First-principles data

compound, case, functional, distance from Zr to its nearest bonded N neighbour [angstrom], longest Zr–N bond [angstrom], Zr–Cu(surf) bond length [angstrom], height above the topmost non-hydrogen atom of the adsorbate-free surface [angstrom]
bare Cu(111) surface, "Zr atom (bonded to 4 N, and to Cu of the surface) of intact adsorbed Zr(NEtMe)4, surface coverage 0.67 nm⁻²", r²SCAN+rVV10, 2.06, 2.18, 3.08, 2.9